Computed values

SnPt2S2Te2Se2, nanosheet; DFT (PBEsol); formation energy per atom -0.3 eV/atom
TaVN2 (Amm2); r2SCAN meta-GGA; formation energy per atom -1.3 eV/atom
SnSi2Ge3 (Pmn21); SCAN (remark: doubtful: it includes the strain energy of another functional's geometry); formation energy per atom 0.1 eV/atom
IrPtCo2Ni4Si8 (Cm); DFT (PBEsol); formation energy per atom -0.6 eV/atom